DFT results

| crystal | symmetry | method | remark | highest-frequency Γ mode without LO–TO splitting [cm⁻¹] |
|---|---|---|---|---|
| PbGe5 | P63mc | PET-OMAD-S (machine-learned potential) | without LO-TO splitting | 255 |